With optB88-vdW, we obtain for cubic rhenium(VI) oxide (at 15 GPa) (remark: doubtful) a N(E) within ~0.2 eV of E_F of 0.206 states/eV per atom.
With rev-vdW-DF2, we obtain for VSi3C4 (P3m1, trigonal) (on the lattice of NbSi3C4) a N(E) within ~0.2 eV of E_F of 0.275 states/eV per atom, a spin polarization near the Fermi level of -20.29 % and a largest atomic spin magnetic moment of 0.571 μ_B.
Calculations on Ca2BiTaO6 (P4/mmm, tetragonal) (on the lattice of Sr2BiTaO6) with BLYP yield a N(E) within ~0.2 eV of E_F of 0.078 states/eV per atom.
Calculations on Mo3CrN4 (P-6m2, hexagonal) with PBE yield a N(E) within ~0.2 eV of E_F of 0.550 states/eV per atom.